Calculated properties

We ran r²SCANh on monoclinic CaBiTaO5 (space group P21) and found that its optical dielectric constant is 4.50, its lowest optical phonon frequency at Γ is 53 cm⁻¹ and its maximum zone-center phonon frequency with LO-TO splitting is 864 cm⁻¹.